r2SCAN+rVV10 predicts that Y2Te3 in Fddd has a volume of 35 Å³ per atom.
HSE06 gives Sr6P3N in R-3 a volume of 32 Å³ per atom.